First-principles data

Cd₄AsSe₂I in Ama2, #40 / LDA (remark: doubtful: it includes the strain energy of another functional's geometry) / formation energy -0.39 eV atom⁻¹